First-principles data

r2SCAN on r2SCAN+rVV10 geometries run on carbon-doped oxide (SiCOH) with two CH3 for every three Si (amorphous Si27C18O45H54 model), reaction Si-CH3 + HBr → Si-Br + CH4 of one molecule with one Si-CH3 bond, attack at the Si of one SiO3C1 unit, 1.83 Å bond picked for low saddle-point energy, leaving C attached to 3 H and 1 Si at 110°, 110° and 113° to this bond (remark: not checked against measurements; the glass is a bond-switching model) finished: energy of the molecule beside the bond before it reacts (relative to the free gas and the empty glass) = -0.08 eV
DD-RSH-CAM run on monoclinic ordered Sc0.125Al0.875N (Cm), carbon-for-nitrogen substitution, at the 4b lattice site of an ordered alloy, surrounded by 3 aluminum and 1 scandium atoms averaging 1.91 Å from the site (remark: this method missed its lab check) finished: transition level above valence band (+4/+3) = 1.08 eV, transition level below conduction band (+4/+3) = 4.93 eV, transition level above valence band (+3/0) = 1.33 eV, transition level below conduction band (+3/0) = 4.68 eV, transition level above valence band (0/-1) = 3.02 eV, transition level below conduction band (0/-1) = 3.00 eV